Relaxed structures from a DFT study of an O vacancy near the interface of amorphous SiO2 on β-Ga2O3(-201)

They can include metastable forms and reference structures, such as a clean host or a free molecule. Learned potentials proposed many of the starting structures, and made any amorphous part.

A reaction's end (Ga60H2O155Si33), relaxed in r2SCAN:
250
Lattice="10.5862 0 0 0.3246 10.5813 0 0 0 27.0751" pbc="T T T"
Ga 4.104 6.849 0.281
Ga 7.999 0.606 0.377
Ga 10.263 2.901 0.647
Ga 1.762 4.772 0.692
O 9.789 1.115 0.844
O 3.516 5.178 0.826
O 5.824 7.186 0.893
O 8.05 9.407 0.897
O 1.429 3.034 1.115
O 8.973 6.553 1.057
O 2.08 0.338 1.218
Ga 6.377 8.849 1.327
O 10.77 8.894 1.269
O 6.943 1.65 1.415
O 3.037 8.009 1.373
O 4.119 2.387 1.478
O 6.294 4.484 1.457
O 5.139 10.123 1.532
O 9.068 3.872 1.575
O 0.835 5.984 1.693
Ga 4.557 4.099 2.213
Ga 0.154 0.084 2.284
Ga 5.32 1.222 2.348
Ga 7.442 3.247 2.313
Ga 6.581 6.114 2.326
Ga 9.036 8.461 2.27
Ga 2.477 2.1 2.406
Ga 1.487 7.553 2.428
Ga 3.528 9.615 2.42
Ga 9.691 5.469 2.545
O 7.201 8 2.974
O 0.793 1.528 3.318
O 1.711 9.319 3.332
O 9.528 10.055 3.266
O 2.977 3.69 3.394
O 5.075 5.685 3.382
O 10.036 7.287 3.421
O 3.489 0.751 3.464
O 5.783 2.88 3.461
O 7.948 5.312 3.451
O 6.368 0.101 3.642
O 8.534 2.278 3.656
O 10.716 4.381 3.735
O 4.539 8.541 3.677
O 2.319 6.542 3.792
Ga 8.036 0.605 4.176
Ga 10.228 2.683 4.207
Ga 1.841 4.824 4.236
Ga 4.046 6.876 4.269
Ga 6.198 9.044 4.265
Ga 1.532 9.423 5.229
Ga 3.405 0.935 5.309
Ga 5.587 3.08 5.269
Ga 7.762 5.223 5.296
Ga 9.923 7.321 5.29
O 5.088 1.407 5.879
O 7.276 3.55 5.87
O 9.452 5.647 5.894
O 1.016 7.771 5.858
O 3.207 9.838 5.851
O 0.04 0.035 6.018
O 6.568 6.418 6.016
O 8.711 8.511 5.995
O 7.883 0.716 6.053
O 2.244 2.14 6.079
O 10.082 2.807 6.077
O 4.425 4.257 6.071
O 1.665 4.914 6.098
O 3.839 7.032 6.108
O 6.008 9.166 6.086
Ga 9.375 10.038 7.045
Ga 6.088 0.357 7.122
Ga 0.685 1.558 7.089
Ga 8.292 2.455 7.078
Ga 2.884 3.667 7.111
Ga 10.495 4.543 7.107
Ga 5.043 5.788 7.101
Ga 2.068 6.666 7.081
Ga 7.187 7.921 7.108
Ga 4.222 8.797 7.121
O 9.483 1.216 8.101
O 3.259 5.409 8.103
O 0.524 6.077 8.133
O 5.439 7.547 8.091
O 2.669 8.197 8.114
O 7.607 9.682 8.084
O 4.847 10.352 8.118
O 6.77 1.87 8.178
O 1.087 3.308 8.152
O 8.944 3.94 8.179
O 1.685 0.484 8.326
O 6.088 4.71 8.314
O 8.233 6.804 8.294
O 10.389 8.948 8.262
O 3.909 2.61 8.371
Ga 9.92 7.271 8.837
Ga 7.763 5.136 8.914
Ga 1.494 9.387 8.86
Ga 3.365 0.942 8.963
Ga 5.586 3.055 8.97
Ga 9.314 1.349 9.947
Ga 0.922 3.421 10.025
Ga 3.095 5.529 9.952
Ga 5.267 7.676 9.957
Ga 7.402 9.848 9.953
O 4.793 5.967 10.425
O 6.992 8.111 10.386
O 9.126 10.258 10.434
O 0.384 1.773 10.591
O 2.599 3.882 10.59
O 1.997 6.778 10.738
O 9.79 7.299 10.697
O 4.173 8.929 10.666
O 1.288 9.421 10.701
O 5.962 0.403 10.827
O 3.127 1.148 10.777
O 5.588 3.236 10.826
O 7.634 5.178 10.793
O 10.328 4.576 10.92
O 8.291 2.302 11.313
Ga 7.954 7.048 11.614
Ga 10.2 9.174 11.632
Ga 0.482 6.179 11.674
Ga 2.677 8.377 11.717
Ga 5.713 4.939 11.756
Ga 1.466 0.696 11.906
Ga 4.649 10.468 11.935
Ga 6.392 1.868 12.036
Ga 3.519 2.795 11.975
Ga 8.772 4.138 11.998
O 6.313 6.545 12.527
O 8.639 8.637 12.493
O 10.368 0.164 12.67
O 2.925 10 12.68
O 4.715 1.589 12.798
O 4.154 4.418 12.782
O 0.662 7.828 12.848
O 1.909 2.3 12.912
O 3.621 7.269 12.948
Ga 9.107 1.405 12.969
O 1.376 5.137 12.993
O 8.883 5.903 12.98
O 5.7 9.404 13.151
O 6.825 3.654 13.261
O 7.464 0.739 13.388
O 9.661 3.108 13.389
Ga 3.05 5.679 13.551
Ga 7.467 9.5 13.562
Ga 0.836 3.52 13.746
Ga 5.328 7.686 13.663
H 5.381 5.424 14.174
Si 8.353 6.516 14.466
Si 0.532 7.817 14.487
O 7.336 7.806 14.535
H 5.364 5.826 14.798
Si 6.782 3.835 14.931
O 1.68 6.795 15.039
O 0.826 9.319 14.985
O 9.75 7.141 15.066
O 7.673 5.217 15.224
O 4.689 7.517 15.36
O 0.866 4.129 15.475
O 9.279 0.436 15.615
O 7.529 2.536 15.595
O 3.277 5.113 15.593
Si 1.638 5.439 15.965
Si 0.511 10.454 16.094
O 1.21 1.139 16.263
Si 4.404 4.002 16.282
Si 8.099 1.266 16.414
O 3.353 2.752 16.391
Si 4.795 8.135 16.792
O 6.873 0.341 16.934
O 3.857 9.466 16.941
O 6.334 8.522 17.187
Si 2.171 2.039 17.256
O 1.08 5.918 17.381
O 0.537 9.616 17.465
O 8.928 1.73 17.71
O 4.663 4.565 17.814
O 4.242 7.124 17.954
Si 6.741 9.812 18.056
O 8.102 4.151 18.166
O 3.012 1.137 18.287
O 1.317 3.012 18.253
Si 3.804 10.196 18.39
O 9.215 6.415 18.644
Si 4.938 5.9 18.736
Si 0.252 6.276 18.734
O 6.534 6.19 18.77
Si 8.472 2.744 18.861
O 5.369 10.189 18.896
Si 1.012 9.241 18.964
Si 7.947 5.493 19.064
O 7.988 9.521 19.058
O 2.586 9.508 19.234
O 0.794 7.678 19.271
O 7.108 2.206 19.567
Si 0.668 3.464 19.684
O 0.595 5.078 19.746
O 9.755 2.862 19.832
O 10.554 10.104 19.864
O 4.362 5.847 20.256
Si 9.011 9.8 20.293
O 7.937 5.013 20.612
O 1.465 3.037 21.003
O 8.138 0.469 21.133
Si 6.987 1.58 21.069
O 5.541 0.907 21.323
O 9.11 8.558 21.33
O 3.365 10.304 21.74
Si 4.428 5.59 21.878
Si 7.347 4.388 21.993
O 7.394 2.77 22.077
O 5.776 4.734 22.135
Si 4.179 0.84 22.192
O 3.587 2.321 22.186
Si 2.367 3.349 22.305
O 3.056 4.811 22.283
O 0.912 8.808 22.53
Si 9.852 8.68 22.776
Si 2.192 9.798 22.813
O 4.539 6.88 22.866
O 8.315 4.963 23.142
O 1.208 0.607 23.277
O 9.32 10.042 23.497
O 9.344 7.383 23.605
O 4.567 0.541 23.732
O 1.489 3.116 23.679
O 3.077 9.203 24.023
Si 8.288 6.246 24.126
O 6.741 6.639 24.227
Si 5.23 7.183 24.341
Si 0.965 1.742 24.379
O 5.548 8.764 24.608
Si 4.422 9.892 24.651
O 9.978 1.618 24.766
Si 9.027 0.27 24.897
O 4.288 6.689 25.547
O 8.716 5.813 25.606
O 7.705 0.763 25.654
O 1.743 1.437 25.785
O 9.915 9.702 25.916
O 4.105 10.428 26.146
O 0.241 7.235 26.31
O 1.796 9.394 26.317
Si 2.28 0.17 26.663
O 10.711 4.64 26.709
Si 0.372 8.788 26.693
Si 9.79 6.048 26.767

A reaction's end (Ga60H2O155Si33), relaxed in r2SCAN:
250
Lattice="10.5862 0 0 0.3246 10.5813 0 0 0 27.0751" pbc="T T T"
Ga 8.012 0.602 0.377
Ga 4.104 6.864 0.409
Ga 10.296 2.898 0.623
Ga 1.786 4.779 0.69
O 9.797 1.122 0.836
O 3.536 5.174 0.895
O 5.851 7.189 0.934
O 8.072 9.403 0.893
O 8.989 6.545 1.043
O 1.448 3.052 1.136
O 2.056 0.358 1.236
Ga 6.401 8.859 1.331
O 10.77 8.902 1.257
O 6.961 1.653 1.406
O 3.034 8.032 1.421
O 4.135 2.389 1.472
O 6.326 4.486 1.454
O 5.145 10.124 1.496
O 9.101 3.87 1.554
O 0.856 6.005 1.667
Ga 4.593 4.091 2.223
Ga 0.18 0.096 2.275
Ga 5.337 1.221 2.324
Ga 7.474 3.246 2.289
Ga 6.627 6.111 2.328
Ga 9.063 8.474 2.266
Ga 2.499 2.108 2.412
Ga 3.546 9.627 2.425
Ga 9.727 5.468 2.516
Ga 1.474 7.565 2.453
O 7.248 8.008 2.982
O 0.819 1.535 3.319
O 1.729 9.332 3.333
O 9.553 10.068 3.255
O 5.814 2.88 3.444
O 3.023 3.673 3.419
O 8 5.325 3.438
O 5.121 5.684 3.388
O 10.093 7.303 3.402
O 3.521 0.748 3.452
O 6.392 0.104 3.615
O 8.56 2.293 3.639
O 0.168 4.393 3.715
O 4.579 8.549 3.665
O 2.353 6.538 3.779
Ga 8.058 0.619 4.148
Ga 10.258 2.697 4.184
Ga 1.881 4.821 4.224
Ga 4.08 6.882 4.246
Ga 6.239 9.046 4.252
Ga 5.636 3.088 5.249
Ga 1.586 9.432 5.219
Ga 3.462 0.939 5.296
Ga 7.821 5.233 5.279
Ga 9.982 7.329 5.269
O 7.325 3.562 5.847
O 1.075 7.778 5.842
O 3.263 9.843 5.839
O 5.144 1.413 5.86
O 9.511 5.659 5.876
O 0.099 0.052 5.984
O 7.932 0.725 6.026
O 6.627 6.431 5.992
O 8.769 8.524 5.958
O 2.303 2.15 6.051
O 10.138 2.821 6.052
O 4.481 4.265 6.055
O 1.721 4.919 6.084
O 3.894 7.039 6.088
O 6.062 9.175 6.07
Ga 8.351 2.466 7.045
Ga 9.438 10.05 6.999
Ga 6.148 0.368 7.105
Ga 0.751 1.567 7.053
Ga 2.942 3.67 7.088
Ga 10.558 4.55 7.087
Ga 5.101 5.8 7.068
Ga 2.132 6.672 7.058
Ga 7.248 7.936 7.075
Ga 4.284 8.806 7.103
O 9.559 1.22 8.047
O 6.831 1.882 8.144
O 1.157 3.313 8.128
O 9 3.955 8.132
O 3.327 5.416 8.084
O 0.594 6.086 8.11
O 5.5 7.554 8.07
O 2.739 8.195 8.099
O 7.675 9.685 8.055
O 4.911 10.359 8.097
O 10.468 8.966 8.206
O 1.759 0.497 8.296
O 3.968 2.615 8.344
O 6.144 4.733 8.284
O 8.301 6.833 8.254
Ga 9.993 7.295 8.781
Ga 1.568 9.4 8.822
Ga 5.647 3.072 8.92
Ga 7.828 5.161 8.856
Ga 3.437 0.946 8.955
Ga 9.441 1.314 9.881
Ga 3.182 5.526 9.924
Ga 5.32 7.687 9.929
Ga 7.502 9.818 9.922
Ga 1.025 3.417 10.001
O 4.87 5.982 10.444
O 7.045 8.097 10.382
O 9.231 10.228 10.376
O 0.497 1.761 10.558
O 2.7 3.881 10.582
O 9.881 7.334 10.633
O 4.245 8.95 10.639
O 7.712 5.215 10.721
O 1.383 9.42 10.657
O 6.041 0.358 10.781
O 3.228 1.156 10.768
O 5.657 3.237 10.779
O 10.396 4.578 10.819
O 2.102 6.741 10.783
O 8.406 2.259 11.17
Ga 0.489 6.185 11.632
Ga 8.031 7.04 11.568
Ga 10.295 9.169 11.59
Ga 5.826 4.926 11.732
Ga 2.751 8.407 11.693
Ga 1.569 0.715 11.89
Ga 6.514 1.835 11.907
Ga 8.853 4.109 11.887
Ga 3.635 2.786 11.964
Ga 4.754 10.444 11.95
O 8.722 8.636 12.444
O 10.468 0.153 12.63
O 6.444 6.448 12.616
O 3.017 10.02 12.667
O 4.864 1.595 12.757
O 4.26 4.433 12.8
O 9.088 5.965 12.848
O 0.81 7.865 12.793
Ga 9.202 1.397 12.856
O 2.027 2.308 12.905
O 1.411 5.122 12.915
O 3.744 7.343 12.942
O 7.191 3.66 12.968
O 5.775 9.345 13.183
O 7.562 0.727 13.269
O 9.782 3.081 13.281
Ga 3.072 5.741 13.255
Ga 7.556 9.497 13.526
Ga 0.926 3.512 13.733
Ga 5.474 7.598 13.752
Si 8.539 6.56 14.35
Si 0.69 7.847 14.43
O 7.462 7.799 14.509
Si 7.162 3.851 14.632
H 5.764 4.09 14.907
O 1.778 6.757 14.985
O 9.882 7.227 14.968
O 0.931 9.344 14.962
O 8.024 5.182 15.056
O 7.647 2.5 15.427
O 0.855 4.173 15.415
O 4.821 7.174 15.398
O 9.179 0.28 15.635
Si 1.484 5.506 16.042
Si 0.429 10.372 16.101
O 1.018 1.126 16.299
Si 8.036 1.225 16.355
O 3.035 5.233 16.391
O 3.107 2.74 16.749
H 5.269 3.993 16.674
Si 4.782 7.953 16.776
O 3.804 9.285 16.845
O 6.764 0.334 16.853
Si 3.899 4.089 17.133
O 0.554 6.045 17.235
O 6.3 8.445 17.165
Si 1.913 1.904 17.425
O 0.467 9.501 17.448
O 8.789 1.739 17.681
O 4.161 7.098 18.024
Si 6.648 9.789 17.985
O 7.941 4.15 18.201
O 2.718 0.869 18.337
Si 3.675 9.981 18.32
O 1.062 2.847 18.421
O 4.002 4.541 18.705
Si 10.489 6.291 18.69
O 8.872 6.483 18.705
O 5.247 10.12 18.799
Si 8.287 2.716 18.851
O 6.238 6.04 18.95
Si 0.897 9.14 18.968
O 7.899 9.565 19.008
Si 7.705 5.453 19.144
Si 4.63 6.001 19.098
O 2.505 9.218 19.186
O 0.528 7.62 19.319
O 6.913 2.169 19.521
O 0.284 5.045 19.626
Si 0.396 3.449 19.771
O 10.472 10.099 19.831
O 9.504 2.8 19.911
Si 8.912 9.822 20.26
O 4.148 6.349 20.591
O 7.808 4.968 20.682
Si 6.807 1.558 21.029
O 7.997 0.477 21.104
O 1.196 3.193 21.129
O 5.358 0.877 21.24
O 9.006 8.58 21.303
O 3.192 10.309 21.706
Si 7.149 4.37 22.037
Si 4.007 0.856 22.123
O 3.396 2.336 22.094
O 7.134 2.75 22.068
Si 4.265 5.721 22.082
O 5.598 4.806 22.154
Si 2.221 3.399 22.355
O 2.927 4.852 22.405
O 0.802 8.805 22.55
Si 9.737 8.662 22.754
Si 2.078 9.799 22.829
O 4.428 6.933 23.121
O 8.099 4.922 23.213
O 1.106 0.605 23.323
O 9.187 10.007 23.492
O 9.245 7.338 23.553
O 4.45 0.575 23.654
O 1.404 3.121 23.754
O 3.007 9.237 24.024
Si 8.202 6.229 24.158
Si 0.831 1.75 24.404
O 6.698 6.722 24.384
Si 5.189 7.262 24.523
Si 4.334 9.971 24.644
O 9.83 1.635 24.716
O 5.471 8.855 24.738
Si 8.939 0.251 24.877
O 8.731 5.772 25.598
O 7.627 0.701 25.672
O 4.242 6.744 25.699
O 1.536 1.458 25.852
O 9.937 9.729 25.884
O 3.696 0.021 26.103
O 0.222 7.249 26.279
O 1.806 9.389 26.348
Si 2.203 0.216 26.675
O 0.159 4.644 26.695
Si 0.366 8.795 26.679
Si 9.803 6.042 26.75

A reaction's end (Ga60H2O155Si33), relaxed in r2SCAN:
250
Lattice="10.5862 0 0 0.3246 10.5813 0 0 0 27.0751" pbc="T T T"
Ga 4.103 6.84 0.294
Ga 7.997 0.599 0.38
Ga 10.262 2.896 0.663
Ga 1.761 4.767 0.704
O 9.787 1.11 0.848
O 3.515 5.171 0.842
O 5.823 7.18 0.906
O 8.049 9.4 0.906
O 1.431 3.027 1.123
O 8.971 6.547 1.07
O 2.083 0.332 1.218
Ga 6.375 8.844 1.338
O 10.769 8.889 1.277
O 6.944 1.644 1.423
O 3.036 8.002 1.385
O 4.12 2.383 1.49
O 6.294 4.479 1.473
O 5.136 10.118 1.537
O 9.068 3.866 1.593
O 0.833 5.978 1.707
Ga 4.557 4.094 2.228
Ga 0.15 0.078 2.292
Ga 7.441 3.24 2.326
Ga 6.58 6.11 2.341
Ga 9.035 8.456 2.28
Ga 5.32 1.216 2.358
Ga 2.477 2.095 2.416
Ga 1.485 7.547 2.441
Ga 3.526 9.611 2.428
Ga 9.69 5.465 2.56
O 7.198 7.997 2.986
O 0.789 1.524 3.324
O 1.708 9.316 3.341
O 9.525 10.051 3.276
O 2.976 3.684 3.408
O 5.074 5.681 3.398
O 10.035 7.285 3.433
O 3.485 0.746 3.474
O 5.782 2.874 3.474
O 7.948 5.311 3.467
O 6.366 0.096 3.653
O 8.532 2.273 3.672
O 4.537 8.538 3.687
O 10.716 4.376 3.751
O 2.318 6.537 3.805
Ga 8.034 0.599 4.191
Ga 10.227 2.678 4.221
Ga 1.842 4.819 4.253
Ga 4.044 6.873 4.282
Ga 6.194 9.041 4.278
Ga 1.528 9.422 5.24
Ga 3.399 0.935 5.32
Ga 5.583 3.078 5.283
Ga 7.76 5.222 5.311
Ga 9.92 7.321 5.303
O 5.082 1.405 5.892
O 7.271 3.549 5.886
O 9.449 5.648 5.909
O 1.014 7.77 5.869
O 3.203 9.837 5.862
O 0.035 0.037 6.027
O 6.564 6.416 6.032
O 8.706 8.511 6.006
O 7.877 0.713 6.069
O 2.239 2.14 6.091
O 10.079 2.809 6.092
O 4.422 4.255 6.089
O 1.665 4.915 6.115
O 3.836 7.029 6.122
O 6.002 9.162 6.099
Ga 6.082 0.357 7.14
Ga 0.68 1.558 7.103
Ga 8.286 2.455 7.096
Ga 2.879 3.666 7.129
Ga 10.491 4.543 7.123
Ga 5.038 5.787 7.117
Ga 2.066 6.665 7.098
Ga 7.182 7.92 7.121
Ga 4.217 8.797 7.134
Ga 9.371 10.039 7.059
O 9.479 1.218 8.113
O 3.26 5.412 8.129
O 0.521 6.078 8.148
O 5.43 7.545 8.11
O 2.666 8.197 8.127
O 7.597 9.674 8.1
O 4.841 10.351 8.133
O 6.761 1.872 8.194
O 1.087 3.312 8.169
O 8.937 3.945 8.194
O 1.683 0.483 8.337
O 6.08 4.716 8.337
O 8.226 6.808 8.31
O 10.388 8.946 8.267
O 3.901 2.609 8.387
Ga 9.917 7.273 8.848
Ga 7.756 5.141 8.934
Ga 1.491 9.388 8.873
Ga 3.361 0.941 8.983
Ga 5.577 3.059 8.986
Ga 9.307 1.352 9.963
Ga 0.926 3.428 10.043
Ga 3.105 5.53 9.98
Ga 5.245 7.671 9.973
Ga 7.397 9.827 9.971
O 6.968 8.094 10.421
O 9.121 10.254 10.426
O 4.796 5.968 10.487
O 0.383 1.777 10.593
O 2.603 3.886 10.621
O 9.785 7.301 10.704
O 4.16 8.928 10.687
O 1.284 9.424 10.709
O 3.124 1.149 10.796
O 5.573 3.232 10.842
O 7.63 5.189 10.812
O 2.003 6.779 10.766
O 5.955 0.377 10.851
O 10.329 4.578 10.942
O 8.284 2.302 11.32
Ga 7.945 7.04 11.634
Ga 10.188 9.177 11.629
Ga 0.475 6.187 11.692
Ga 2.668 8.381 11.744
Ga 5.717 4.917 11.823
Ga 1.456 0.704 11.907
Ga 6.389 1.856 12.025
Ga 3.52 2.8 12.005
Ga 8.762 4.139 12.009
Ga 4.636 10.46 11.966
O 8.614 8.655 12.48
O 6.327 6.49 12.635
O 10.353 0.174 12.659
O 2.906 10.009 12.699
O 4.718 1.588 12.814
O 0.64 7.847 12.85
O 1.899 2.309 12.922
O 4.168 4.415 12.85
Ga 9.102 1.406 13.011
O 1.382 5.16 13.014
O 8.895 5.922 12.991
O 3.616 7.301 13.005
O 6.826 3.685 13.229
O 5.663 9.387 13.2
O 7.444 0.754 13.394
O 9.649 3.117 13.4
Ga 3.063 5.693 13.569
Ga 7.443 9.519 13.559
Ga 0.828 3.536 13.746
Ga 5.345 7.649 13.717
Si 8.33 6.555 14.461
Si 0.498 7.855 14.486
O 7.35 7.866 14.545
Si 6.724 3.903 14.893
O 0.785 9.366 14.957
O 1.645 6.861 15.062
O 9.728 7.166 15.076
O 7.601 5.277 15.203
O 4.843 7.214 15.408
O 9.298 0.571 15.51
O 0.816 4.163 15.467
O 3.222 5.171 15.546
O 7.427 2.582 15.582
Si 1.584 5.48 15.94
Si 0.497 10.535 16.032
O 1.215 1.204 16.171
Si 4.381 4.109 16.216
Si 8.07 1.303 16.341
O 3.341 2.841 16.291
O 6.945 0.23 16.805
Si 4.875 8.021 16.762
O 3.947 9.376 16.795
Si 2.203 2.075 17.164
O 6.406 8.429 17.166
H 5.431 1.991 17.316
O 1.042 5.92 17.37
O 0.494 9.727 17.424
O 8.874 1.744 17.66
O 4.633 4.63 17.764
H 5.589 2.407 17.905
O 4.262 7.161 18.011
Si 6.796 9.759 17.98
O 3.082 1.101 18.085
O 1.386 3.003 18.235
O 8.086 4.16 18.171
Si 3.849 10.157 18.224
Si 0.245 6.29 18.731
O 9.205 6.413 18.693
Si 8.478 2.746 18.841
Si 4.925 5.903 18.763
O 6.523 6.169 18.846
O 5.404 10.168 18.771
Si 1.018 9.284 18.891
O 8.025 9.527 19.021
Si 7.944 5.478 19.105
O 2.608 9.527 19.087
O 0.79 7.719 19.196
O 7.141 2.207 19.592
Si 0.704 3.47 19.648
O 0.628 5.087 19.729
O 9.794 2.856 19.765
O 10.584 10.114 19.852
O 4.326 5.809 20.27
Si 9.038 9.791 20.27
O 7.964 4.962 20.642
O 1.472 3.034 20.981
O 8.149 0.441 21.128
Si 6.993 1.547 21.075
O 5.54 0.867 21.29
O 9.132 8.541 21.301
O 3.355 10.256 21.719
Si 4.423 5.559 21.892
Si 7.347 4.345 22.016
O 7.376 2.725 22.107
O 5.778 4.71 22.131
Si 4.174 0.794 22.161
O 3.578 2.275 22.154
Si 2.367 3.313 22.294
O 3.063 4.771 22.31
O 0.909 8.772 22.531
Si 9.847 8.65 22.762
Si 2.189 9.761 22.806
O 4.534 6.85 22.878
O 8.303 4.915 23.176
O 1.211 0.571 23.271
O 9.307 10.001 23.497
O 9.332 7.346 23.578
O 4.568 0.502 23.701
O 1.484 3.077 23.662
O 3.077 9.174 24.019
Si 8.281 6.219 24.132
O 6.736 6.615 24.231
Si 0.956 1.709 24.368
Si 5.225 7.16 24.351
O 5.544 8.741 24.618
Si 4.42 9.872 24.643
O 9.967 1.587 24.741
Si 9.02 0.241 24.892
O 8.714 5.814 25.618
O 4.286 6.669 25.561
O 7.702 0.737 25.655
O 1.725 1.418 25.782
O 9.921 9.687 25.918
O 4.102 10.429 26.131
O 0.243 7.223 26.322
O 1.803 9.377 26.326
Si 2.279 0.16 26.663
O 10.706 4.632 26.723
Si 0.377 8.777 26.701
Si 9.787 6.042 26.781
